formula, space group, theory, magnetic moment [μB per atom]
Mg2Zn5Ge4TeO18, P3, r2SCAN, 0.00